Calculated properties

Crystal & Case & Method & Remark & Result \\
\hline
Ru(PF₂)(PF₃)₂/Ru(0001) adsorption system & - & optB88-vdW//rev-vdW-DF2 & the same calculation in rev-vdW-DF2 missed its lab check & ΔE_form (ref. Ru(s), HF(g), PH₃(g), H₂(g)) -7.99 eV \\
PF₂ on β-Mo₂N(001) with both Mo and N atoms in the terminating layer & - & optB88-vdW//rev-vdW-DF2 & the same calculation in rev-vdW-DF2 missed its lab check; some starts fell apart, so it may be short-lived & formation energy (gas-phase references: HF, PH₃, H₂) -2.56 eV \\
WO/W(110) adsorption system & - & r2SCAN+rVV10//rev-vdW-DF2 & the same calculation in rev-vdW-DF2 missed its lab check & formation energy relative to W(s), H₂O(g) and H₂(g) 0.04 eV \\
CH3N(CH3)CH2CHN(CH3)CH3 adsorbed on Ni/Si-terminated NiSi(010) (axes b < a < c) & - & r2SCAN+rVV10//rev-vdW-DF2 & the same calculation in rev-vdW-DF2 missed its lab check & formation energy (gas-phase references: CH₄, NH₃, H₂) 4.21 eV \\
Al(acac) adsorbed on Mo(110) & acac: acetylacetonate & rev-vdW-DF2 & this method missed its lab check & ΔE_form (ref. Al(s), CH₄(g), H₂O(g), H₂(g)) 1.48 eV \\
O vacancy in the near-interface region of crystalline monoclinic HfO₂(001) on amorphous SiO₂ & 6.2 Å into the amorphous SiO2 from interface 1, at a site bonded to 2 Si, Fermi level at the VBM of monoclinic HfO2, against O2 molecules & r2SCAN & one site in one model; not checked against measurements & E_f (q = +1) 4.56 eV; E_f (q = 0) 5.08 eV \\
an O vacancy near the interface of amorphous Al2O3 on β-Ga2O3(-201) & 0.8 Å into the β-Ga2O3 from interface 2, at a site bonded to 3 Ga, Fermi level at the VBM of β-Ga2O3, against O2 molecules & r2SCAN & one site in one model; includes a wider rearrangement of the stack; not checked against measurements & E_f (q = +2) 0.35 eV \\
cyclo[CCCHCHCH] adsorbed on Si-terminated Mo3Si(110) & - & r2SCAN+rVV10//rev-vdW-DF2 & the same calculation in rev-vdW-DF2 missed its lab check & formation energy referenced to gas-phase CH₄ and H₂ 6.66 eV \\
adsorbed CH₃NC(CH₂)NCH₃ on the Si-terminated (011) surface of MnP-type RhSi (axis convention b < a < c) & - & optB88-vdW//rev-vdW-DF2 & the same calculation in rev-vdW-DF2 missed its lab check & formation energy (gas-phase references: CH₄, NH₃, H₂) 3.43 eV \\
SiH3SiH2 adsorbed on Si-terminated CoSi2(111) precovered with 3.6 CO per nm² & 1.12 nm² cell & RPBE//rev-vdW-DF2 & the same calculation in rev-vdW-DF2 missed its lab check on clean surfaces & formation energy referenced to gas-phase SiH₄ and H₂ 0.14 eV \\
HCO on Ir(111) with 3.9 preadsorbed CH per nm² & 1.03 nm² of surface per periodic cell & r2SCAN+rVV10//rev-vdW-DF2 & the same calculation in rev-vdW-DF2 missed its lab check on clean surfaces & formation energy (gas-phase references: CH₄, H₂O, H₂) 1.41 eV; coverage-induced change in adsorption energy from the clean surface (positive if weaker) 0.22 eV \\
CH2CCH adsorbed on N/Ti-terminated TiN(100) & - & optB88-vdW//rev-vdW-DF2 & the same calculation in rev-vdW-DF2 missed its lab check & formation energy referenced to gas-phase CH₄ and H₂ 3.94 eV \\
CH₃C(O)CHC(CH₂)O(ads) on the mixed Sc–Si termination of ScSi(010) (unit cell edges c < a < b) & - & RPBE//rev-vdW-DF2 & the same calculation in rev-vdW-DF2 missed its lab check; the program warned about an electronic state & formation energy (gas-phase references: CH₄, H₂O, H₂) 4.04 eV \\
CH₃O adsorbed on the Si-terminated (112) surface of tetragonal WSi₂ & - & RPBE//rev-vdW-DF2 & the same calculation in rev-vdW-DF2 missed its lab check & formation energy (gas-phase references: CH₄, H₂O, H₂) 0.15 eV \\
CH₃NH/Rh(111) adsorption system & - & rev-vdW-DF2 & this method missed its lab check & formation energy (gas-phase references: CH₄, NH₃, H₂) 0.33 eV \\
F on O's site in amorphous Ga-Zn oxide (Ga:Zn = 1:5) & mean over sites, Fermi level at the conduction band minimum, against ½F2 and ½O2 & HISS & a learned potential made the glass; not checked against measurements; some of its traps are shallow in r2SCAN, and may ionise in a larger cell & E_f (q = -1) 0.06 eV \\